| formula | space group | case | method | remark | result |
|---|---|---|---|---|---|
| 2×1-reconstructed Si(100) slab with both atoms of every dimer singly Cl-terminated | - | surface Si atom (bonded to Cl and 2 Si, and to C of the adsorbate; 1.8 Å below the adsorbate-free surface's top heavy atom) beside reacted benzaldehyde (inserted into a surface Si-Si bond), at a coverage of 0.85/nm² | r2SCAN on r2SCAN+rVV10 geometries | other products may be lower | Bader charge of Si (ground state) 1.32 e; Bader charge of Si (with the core hole, counting its charge) 0.18 e |
| 0.25 ML O(fcc)/Ir(111)-(2×2) | - | Si atom (in C3H9Si; bonded to 3 C, and to O of the surface) of reacted SiHMe3 (split into C3H9Si (on O) and H (on O)), at a coverage of 0.98/nm² | r2SCAN on r2SCAN+rVV10 geometries | other products may be lower | Bader charge of Si (ground state) 2.88 e; Bader charge of Si (with the core hole, counting its charge) 2.18 e; adsorbate's gain of Bader electrons with the core hole (which overstates the charge transfer) 0.39 |
| disilicon dinitride oxide | Cmc2₁ | F_O–Vac_Si pair, charge -3, atom: Si with 1 F at 1.58 Å and 3 N at 1.72 to 1.73 Å, 1.6 Å from the defect | r2SCAN meta-GGA | - | Bader charge of Si (ground state) 3.13 e; change in the Bader charge of Si (from the perfect crystal) 0.00 e |
| uncovered (111) face of CoSi₂ with a terminal silicon–cobalt–silicon trilayer | - | surface Si atom (bonded to 3 Co and 2 Si, and to N of the adsorbate; 0.1 Å above the adsorbate-free surface's top heavy atom; one of 3 alike) beside intact adsorbed Hf(NMe2)4, at a coverage of 0.91/nm² | r2SCAN on r2SCAN+rVV10 geometries | - | Bader charge of Si (ground state) 0.91 e; Bader charge of Si (with the core hole, counting its charge) 0.05 e |
| α-cristobalite SiO2(101) with 2.4 OSiMe3 and 2.4 OH per nm² | - | surface Si atom (bonded to O and 2 C, and to C of the adsorbate; 1.4 Å below the adsorbate-free surface's top heavy atom) beside reacted 3-hexyne (turned into C7H13 (with CH3 from the slab, on Si)), coverage 0.61 per nm² | r2SCAN on r2SCAN+rVV10 geometries | one of several forms of this termination; other products may be lower | Bader charge of Si (ground state) 2.89 e; Bader charge of Si (with the core hole, counting its charge) 2.11 e |
| molybdenum mononitride | Pnma | Si diffusing interstitially, axes b < c < a | r2SCAN meta-GGA | - | Bader charge of Si (at the transition state) 1.64 e; magnetic moment of Si (at the transition state) 0.0 μB; relaxation volume (at the transition state) 20.2 Å³; shortest Si-N distance (at the transition state) 1.62 Å |
| hafnium nitride | Fm-3m | Si diffusion via vacancies, replacing hafnium, with a hafnium-site vacancy as its partner | r2SCAN meta-GGA | - | Bader charge of Si (at the transition state) 3.08 e; magnetic moment of Si (at the transition state) 0.0 μB; relaxation volume (at the transition state) 1.4 Å³; shortest Si-N distance (at the transition state) 1.71 Å |
| β-Si3N4 | P63/m | C on N's site next to Mg on Si's site, charge -1, on the N site with 3 Si at 1.73 Å | r2SCAN meta-GGA | - | Bader charge of Si (one atom 3.9 Å from the defect's centre) 3.09 e |
| gallium antimonide | F-43m | Si_Sb at the (111) CTB, rotational twin, charge state -1 | r2SCAN meta-GGA | - | Bader charge of Si (on the site nearest the fault plane) -0.18 e; distance from Si to its nearest atom (on the site nearest the fault plane) 2.427 Å; Bader charge of Si (far from the fault) -0.17 e; distance from Si to its nearest atom (far from the fault) 2.426 Å |
| 4H-silicon carbide | - | O_C–Vac_C pair, 4H, q = 0, sites: C (4 Si at 1.89 Å) and C (4 Si at 1.88–1.90 Å) | r2SCAN meta-GGA | the vacancy's electrons may be shared out unevenly | Bader charge of Si (one atom 1.3 Å from the defect's centre) 1.21 e; Bader charge of Si (one atom 2.0 Å from the defect's centre) 2.79 e; Bader charge of Si (mean over 2 atoms 2.4 Å from the defect's centre) 1.77 e; Bader charge of C (mean over 2 atoms 2.7 Å from the defect's centre) -2.58 e; Bader charge of Si (mean over 2 atoms 3.0 Å from the defect's centre) 2.80 e; Bader charge of Si (one atom 3.5 Å from the defect's centre) 1.85 e |
| Ru(0001)-(2×2) with 0.25 ML of O in hcp sites | - | Si atom (bonded to 3 H and N, and to Ru of the surface) of intact adsorbed SiH3(NiPr2), at a coverage of 0.99/nm² | r2SCAN on r2SCAN+rVV10 geometries | at best metastable, as a reacted form is lower | Bader charge of Si (ground state) 2.68 e; Bader charge of Si (with the core hole, counting its charge) 1.82 e; adsorbate's gain of Bader electrons with the core hole (which overstates the charge transfer) 0.56 |
| Ta₄N₅ | I4/m | Si_Ta | r2SCAN meta-GGA | - | Bader charge of Si 3.07 e; magnetic moment of Si 0.0 μB; relaxation volume -4.3 Å³; shortest Si-N distance 1.91 Å |